{"compound": "amorphous gallium-zinc oxide (5:1 Ga:Zn)", "system": "O atom (bonded to 3 Ga; 3.05 Å from the defect) at an O vacancy with one H 4.0 Å away (charge +1; as H on metal; the missing O was bonded to 3 Ga; the metals nearest to the vacant site are Ga at 1.7 Å, Ga at 2.1 Å, Ga at 2.4 Å, Ga at 3.0 Å and Ga at 3.4 Å)", "method": "r²SCAN", "remark": "not checked against measurements; a learned potential made the glass; includes a lasting rearrangement of the glass; without the cell's charged background, about 0.2 eV higher per unit of positive charge; with the core hole its sign may differ", "initial-state O 1s binding energy relative to the average for oxygen in the defect-free film [eV]": 0.70, "initial-state contribution to the O 1s binding energy shift, referenced to the same atom with no defect present [eV]": 0.43}